Calculated properties

With r2SCAN, we obtain for SrCaCo2Si2 [Pmma] a B$_0$ of 41 GPa.
With r2SCAN, we obtain for Hf$_2$Ge$_2$SbTe [P4mm, No. 99] a B$_0$ of 102 GPa.
With r2SCAN+U+rVV10, we obtain for Na$_4$Fe$_3$Ge$_3$O$_{12}$Cl [P$\bar{4}$3n, No. 218] a B$_0$ of 51 GPa.
Calculations on Ta3CoGe2C [Fd-3m] with r2SCAN yield a B$_0$ of 227 GPa.
Calculations on CuP2O6 [C2/c] with r2SCAN+U+rVV10 yield a B$_0$ of 110 GPa.
Calculations on HfTiC [P6$_3$/mmc, No. 194] with PBEsol yield a B$_0$ of 153 GPa.
Calculations on Pt$_4$AlSnGe$_2$ [Cmc2$_1$, No. 36] with r2SCAN yield a B$_0$ of 153 GPa.
Calculations on Ba$_2$NiPtO$_6$ [P31m, No. 157] with r2SCAN+U yield a B$_0$ of 82 GPa.
With r2SCAN, we obtain for Sr$_3$Ca$_3$CuNi$_4$O$_{15}$ [P1, No. 1] a B$_0$ of 97 GPa.
With r2SCAN+U, we obtain for La$_{12}$Mo$_{11}$O$_{36}$ [P$\bar{1}$, No. 2] a B$_0$ of 157 GPa.
With r2SCAN+rVV10, we obtain for SrAg$_2$SiS$_4$ [I222, No. 23] a B$_0$ of 56 GPa.
Calculations on BiRhWO$_6$ [P3, No. 143] with r2SCAN yield a B$_0$ of 89 GPa.